DFT results

triclinic ordered MgAs0.5P3.5 (space group P1) / PBEsol / shear sound speed (polycrystalline): 3.514 km s⁻¹ / Debye temperature Θ_D from the average sound velocity: 429.7 K
tetragonal Zr2AuZn (space group P4/mmm) / HSE06 / density of states N(E) averaged over approximately E_F ± 0.2 eV: 0.760 states/eV per atom / mean Fermi velocity ⟨v_F⟩: 4.074 10⁵ m/s